PBEsol predicts that Mg₂CuAl [Amm2] has a Poisson's ratio (Hill average) of 0.264, a longitudinal speed of sound in a polycrystal of 5.696 km/s, a transverse speed of sound in a polycrystal of 3.228 km/s and an elastic Debye temperature of 412.6 K. PBEsol predicts that half-Heusler ZrRhSb has a Poisson's ratio (Hill average) of 0.304, a longitudinal speed of sound in a polycrystal of 5.329 km/s, a transverse speed of sound in a polycrystal of 2.827 km/s and an elastic Debye temperature of 344.6 K. MACE-MPA-0 (machine-learned potential) predicts that Ca2AlTaO6 [Fm-3m] has a Poisson's ratio (Hill average) of 0.268, a longitudinal speed of sound in a polycrystal of 7.334 km/s, a transverse speed of sound in a polycrystal of 4.129 km/s and an elastic Debye temperature of 604.0 K. PBEsol predicts that NaRa2O6Br [Fm-3m] has a Poisson's ratio (Hill average) of 0.270, a longitudinal speed of sound in a polycrystal of 4.407 km/s, a transverse speed of sound in a polycrystal of 2.473 km/s and an elastic Debye temperature of 337.4 K. PBEsol gives WPt2Ni [Pmmm] a Poisson's ratio (Hill average) of 0.296, a longitudinal speed of sound in a polycrystal of 5.077 km/s, a transverse speed of sound in a polycrystal of 2.732 km/s and an elastic Debye temperature of 377.1 K. PBEsol predicts that TiNbZn [Imm2] has a Poisson's ratio (Hill average) of 0.294, a longitudinal speed of sound in a polycrystal of 5.714 km/s, a transverse speed of sound in a polycrystal of 3.084 km/s and an elastic Debye temperature of 407.1 K. HSE06 gives HfAg₃S₄ [P-43m] a Poisson's ratio (Hill average) of 0.310, a longitudinal speed of sound in a polycrystal of 2.826 km/s, a transverse speed of sound in a polycrystal of 1.484 km/s and an elastic Debye temperature of 160.2 K. PBEsol gives Cs₂KRhH₆ [Fm-3m] a Poisson's ratio (Hill average) of 0.268, a longitudinal speed of sound in a polycrystal of 3.166 km/s, a transverse speed of sound in a polycrystal of 1.783 km/s and an elastic Debye temperature of 231.0 K. PBEsol gives Fe₃RuPt₄ [I4/mmm] (remark: not the ground state) a Poisson's ratio (Hill average) of 0.285, a longitudinal speed of sound in a polycrystal of 5.130 km/s, a transverse speed of sound in a polycrystal of 2.811 km/s and an elastic Debye temperature of 390.3 K. PBEsol predicts that W₆AlGe [Pm-3] has a Poisson's ratio (Hill average) of 0.275, a longitudinal speed of sound in a polycrystal of 5.362 km/s, a transverse speed of sound in a polycrystal of 2.990 km/s and an elastic Debye temperature of 400.5 K. r2SCAN gives Y3ScO [Pm-3m] a Poisson's ratio (Hill average) of 0.354. PBEsol gives Hf₄P [Pm-3m] a Poisson's ratio (Hill average) of 0.291, a longitudinal speed of sound in a polycrystal of 4.263 km/s, a transverse speed of sound in a polycrystal of 2.314 km/s and an elastic Debye temperature of 274.3 K.